DFT results

* C-type (bixbyite) Y2O3(111) without adsorbates, Mo atom (bonded to 2 O and 2 Cl, and to O of the surface) of intact adsorbed MoO2Cl2, adsorbed at a surface density of 0.52 × 10¹⁴ per cm²: r2SCAN+rVV10 (remark: partly dissociated, with a bond stretched by over 18%; at best metastable, as a reacted form is lower) d_min(Mo–O) 1.67 Å, largest bonded Mo–O distance 1.74 Å, d_min(Mo–Cl) 2.42 Å, largest bonded Mo–Cl distance 2.67 Å, Mo(adsorbate)-O(surface) bond distance 1.84 Å, z coordinate relative to the highest non-hydrogen atom of the slab without adsorbate 1.5 Å